Simulation summary

Crystal  Symmetry  Method  Energy of mixing ΔE_mix (reference states: I2Br and I2Cl, both in space group C2) [meV per atom]
BrCl3I8  #1  HSE06+D3(BJ)  0.511